DFT results

Ir(111) slab with a p(2×2) array of O adatoms in threefold fcc positions (¼ monolayer), Si atom (in C2H6ClSi; bonded to 2 C and Cl, and to O of the surface) of reacted SiMe2Cl2 (split into C2H6ClSi (on Ir and O) and Cl (on Ir)), surface concentration Γ = 0.98 nm⁻² by r²SCAN+rVV10 (remark: other products may be lower) -> d_Si-C 1.85 Å, d_Si-Cl 2.19 Å, Si–O(surf) bond length 1.60 Å, height above the topmost non-hydrogen atom of the adsorbate-free surface 2.0 Å
pristine Pt(111), Si atom (in C3H9Si; bonded to 3 C, and to Pt of the surface) of reacted SiHMe3 (split into C3H9Si (on Pt) and H (on Pt)), surface concentration Γ = 0.94 nm⁻² by r²SCAN+rVV10 (remark: other products may be lower) -> d_Si-C 1.87 Å, Si–Pt(surf) bond length 2.37 Å, height above the topmost non-hydrogen atom of the adsorbate-free surface 2.6 Å